r2SCAN meta-GGA gives ScCoRuSi [F-43m] a ⟨q_Bader⟩(Sc) of 1.46 e, a ⟨q_Bader⟩(Co) of -0.43 e, a ⟨q_Bader⟩(Ru) of -1.04 e and a ⟨q_Bader⟩(Si) of 0.01 e.